Simulation summary

* amorphous InGaZnO₄ with 6.9 OH per 100 Å² of surface, reaction O-H* + Ru(tmm)(CO)3 → O-Ru(CO)3(tmm·H)* (Ru(tmm)(CO)3 = tricarbonyl(trimethylenemethane)ruthenium) at a full inhibitor layer of aniline (bound by aniline + OH* → C6H6N* + H2O; 4.3 per nm²), less one molecule per cell,, 1.16 nm² supercell, gas pressure 10 Pa: transition-state theory on optB88-vdW//r2SCAN+rVV10 (remark: not checked against measurements; one patch of a glass that a learned potential made; other bonds change too; the slab has a lower form; with estimated vibrations) log10(k_−1/s⁻¹) for the reverse step at 250 °C 3.8
* clean TiN(100), reaction Mo(CO)6 → Mo(CO)5* + CO* at a full inhibitor layer of acetylacetone (enol) (bound by Hacac → C5H7O2* + ½ H2; 3.4 per nm²), 1.78 nm² supercell, gas pressure 10 Pa: transition-state theory on r2SCAN+rVV10 (remark: not checked against measurements; with estimated vibrations) log10(k_−1/s⁻¹) for the reverse step at 250 °C 12.1
* Cu (110), bare, reaction C5H14NSi* → CH2* + C4H12NSi* at a full inhibitor layer of (dimethylamino)trimethylsilane (bound by SiMe3(NMe2) → SiC5H14N* + ½ H2; 1.9 per nm²), in-plane cell area 1.08 nm²: transition-state theory on optB88-vdW//r2SCAN+rVV10 (remark: r2SCAN+rVV10 missed its lab check on layers' densities and losses; the products may lie far above their lowest places; the saddle may be that of another motion; with estimated vibrations) log10(k_−1/s⁻¹) for the reverse step at 250 °C 11.6
* W (110), bare, reaction MoCp2H2 → MoH(C5H5)2* + H* (MoCp2H2 = bis(cyclopentadienyl)dihydridomolybdenum) at a full inhibitor layer of aniline (bound by aniline → C6H6N* + ½ H2; 2.7 per nm²), less one molecule per cell,, 1.48 nm² supercell, gas pressure 10 Pa: transition-state theory on r2SCAN+rVV10 (remark: not checked against measurements; from a constrained structure, not a true saddle; other bonds change too; with estimated vibrations) log10(k_−1/s⁻¹) for the reverse step at 250 °C 9.7
* amorphous HfO₂ with 6.7 OH per 100 Å² of surface, reaction Hf(NMe2)4 → HfC8H24N4(H)* (in which the surface's O-H bond parts, with what it took from the surface in brackets; Hf(NMe2)4 = tetrakis(dimethylamido)hafnium) at a full inhibitor layer of butyl(dimethylamino)dimethylsilane (bound by SiMe2(nBu)(NMe2) + H* → SiC6H15* + C2H7N; 2.5 per nm²), 1.19 nm² supercell, gas pressure 10 Pa: transition-state theory on ωB97M-V//r2SCAN+rVV10 (remark: not checked against measurements; a product has no bond to the surface, and might desorb; one patch of a glass that a learned potential made; with estimated vibrations) log10(k_−1/s⁻¹) for the reverse step at 250 °C 9.8
* bare Ru(0001), reaction SiC4H10* + SiC4H9* + H* → Si2C4H11* + C4H9* at a full inhibitor layer of butylsilane (bound by SiH3(nBu) → SiC4H10* + H2; 6.3 per nm²), 1.57 nm² cell: transition-state theory on rev-vdW-DF2//r2SCAN+rVV10 (remark: r2SCAN+rVV10 missed its lab check on layers' densities and losses; the products may lie far above their lowest places; with estimated vibrations) log10(k_−1/s⁻¹) for the reverse step at 250 °C 8.8
* bare Mo(110), reaction C12H28NSi* → CH2* + C11H26NSi* at a full inhibitor layer of (dimethylamino)dimethyl(octyl)silane (bound by SiMe2(nOct)(NMe2) → SiC12H28N* + ½ H2; 2.6 per nm²), 1.54 nm² cell: transition-state theory on optB88-vdW//r2SCAN+rVV10 (remark: r2SCAN+rVV10 missed its lab check on layers' densities and losses; an unconfirmed saddle; the products may lie far above their lowest places; with estimated vibrations) log10(k_−1/s⁻¹) for the reverse step at 250 °C 8.3
* amorphous Al₂O₃ slab terminated by 7.2 F per nm², reaction HfCl4 → HfCl3* + Cl*, 1.11 nm² supercell, gas pressure 10 Pa: transition-state theory on ωB97M-V//r2SCAN+rVV10 (remark: r2SCAN+rVV10 missed its lab check on sticking probabilities; an unconfirmed saddle; one patch of a glass that a learned potential made; the slab has a lower form; with estimated vibrations) log10(k_−1/s⁻¹) for the reverse step at 250 °C 9.3
* bare TiSi₂ (C54) (001), reaction Mo(PhEt)2 → C16H19Mo* + H* (by C-H scission; Mo(PhEt)2 = bis(ethylbenzene)molybdenum), 1.57 nm² supercell, gas pressure 10 Pa: transition-state theory on r2SCAN+rVV10 (remark: this method missed its lab check on sticking probabilities; a higher saddle may lie on the way; crowded by its periodic images; the slab has a lower form) log10(k_−1/s⁻¹) for the reverse step at 250 °C 7.4
* bare cubic TaN(100), distorted, reaction Hf(NMe2)4 → C8H23HfN4* + H* (by C-H scission, on the surface's metal atoms; Hf(NMe2)4 = tetrakis(dimethylamido)hafnium) at a full inhibitor layer of (dimethylamino)trimethylsilane (bound by SiMe3(NMe2) → SiC5H14N* + ½ H2; 1.9 per nm²), less one molecule per cell,, 1.54 nm² cell, gas at 10 Pa: transition-state theory on optB88-vdW//r2SCAN+rVV10 (remark: not checked against measurements; its electronic state is in doubt; no path to this product was searched; the ideal slab's distortion is peculiar to this cell; with estimated vibrations) log10(k_−1/s⁻¹) for the reverse step at 250 °C -1.2
* amorphous SiO₂ with 4.1 OH per 100 Å² of surface, reaction [C6H5O3P]H* + MoO2Cl2 → [C6H5O3P]MoO2Cl* + HCl at a full inhibitor layer of phenylphosphonic acid (bound by PhPO3H2 + OH* → PC6H6O3* + H2O; 3.4 per nm²), less one molecule per cell,, 1.45 nm² supercell, gas pressure 10 Pa: transition-state theory on rev-vdW-DF2//r2SCAN+rVV10 (remark: not checked against measurements; a chelated product may be lower; one patch of a glass that a learned potential made; the slab has a lower form; with estimated vibrations) log10(k_−1/s⁻¹) for the reverse step at 400 °C 11.4
* OH-covered wurtzite CoO(0001) (5.7 bridging OH/nm²) as a model for the native oxide on Co, reaction Ru(tmm)(CO)3 → C7H5O3Ru* + H* (by C-H scission, and then H2O leaves to the gas; Ru(tmm)(CO)3 = tricarbonyl(trimethylenemethane)ruthenium) at a full inhibitor layer of aniline (bound by aniline + OH* → C6H6N* + H2O; 3.6 per nm²), less one molecule per cell,, 1.40 nm² supercell, gas pressure 10 Pa: transition-state theory on HSE06-D3(BJ)//r2SCAN+rVV10 (remark: not checked against measurements; an unconfirmed saddle; other bonds change too; with estimated vibrations) log10(k_−1/s⁻¹) for the reverse step at 250 °C 12.0